CdSiBi2 (space group P-4m2) was studied in DFT (LDA), where its formation energy from the elements equals 0.3 eV/atom.
Within DFT-PBEsol, MnZnSSe (space group R3m) (remark: not the ground state) is found to have a formation energy from the elements of -0.4 eV/atom.
Within MACE-MPA-0 (machine-learned potential), La₂ScAlO₆ (lanthanum scandium aluminum oxide) (space group P4/mmm) is found to have a formation energy from the elements of -3.5 eV/atom.
Pt₂Si₃ (platinum silicide) (space group P3̄m1) was studied in DFT-PBE, where its formation energy from the elements equals -0.3 eV/atom.
Within DFT-PBEsol, La₂Mn₂I (lanthanum manganese iodide) (space group P6̄m2) is found to have a formation energy from the elements of -0.4 eV/atom.
Within DFT-PBE, ErFe₂Si₃ (erbium iron silicide) (space group I4/mmm) is found to have a formation energy from the elements of -0.5 eV/atom.
CdHgSe2 (space group P3m1) was studied in MACE-MPA-0 (machine-learned potential), where its formation energy from the elements equals -0.4 eV/atom.
Within DFT (LDA), Co₃S₄ (cobalt sulfide) (space group Fd3̄m) is found to have a formation energy from the elements of -0.8 eV/atom. In the lab, Co3S4 (Fd-3m) shows a formation enthalpy of -0.5315 eV/atom (cubic, 298 K).
YGaO₃ (yttrium gallium oxide) (space group C2/m) was studied in DFT-r2SCAN (remark: doubtful: it includes the strain energy of another functional's geometry), where its formation energy from the elements equals -2.9 eV/atom.
Within PET-OMAD-S (machine-learned potential), a sheet of AlN is found to have a formation energy from the elements of -0.9 eV/atom.
the Ru-Co-Ni-Al compound RuCoNi₂Al₄ (space group R3̄m) was studied in SevenNet-0 (machine-learned potential), where its formation energy from the elements equals -0.7 eV/atom.
Within AM05, Ge2Si (space group I4/mmm) is found to have a formation energy from the elements of 0.3 eV/atom.